Simulation summary

4H-SiC (P63mc), Hg on Si's site, 4H polytype, charge +1, spin 3/2, on the hexagonal site of Si, about C3v symmetry
functional: HSE06 hybrid DFT
summed spin population Σρ(C): 2.54 electrons
summed spin population Σρ(Hg): 0.30 electrons
summed spin population Σρ(Si): 0.16 electrons